Computed values

When CaGa4O7 (space group C2/c) (+0.8% uniaxial strain along [100]) is calculated with DFT-HSE06, the calculated min. direct gap is 4.443 eV. When InAlPSb (space group P222_1, No. 17) is calculated with DFT-HSE06, the calculated min. direct gap is 0.928 eV. When NaSbSe2 (space group R-3m) is calculated with DFT-HSE06, the calculated min. direct gap is 1.458 eV. Experimentally, NaSbSe2 (Fm-3m) has a band gap of 1.3 eV (298 K, approximate). We ran RS-DDH on SrMgO2 (space group Cmcm, No. 63) and found that its calculated min. direct gap is 6.330 eV. When ZnAl4As4Se (space group R3m) is calculated with r²SCAN0, the calculated min. direct gap is 3.441 eV. When TlInF6 (space group R-3, No. 148) is calculated with HISS, the calculated min. direct gap is 5.590 eV. We ran HSE06+D3 on CF5NS2 (space group P-1, No. 2) and found that its calculated min. direct gap is 4.832 eV. We ran DFT-PBEsol on BaS6 (space group C2/c, No. 15) and found that its calculated min. direct gap is 0.952 eV.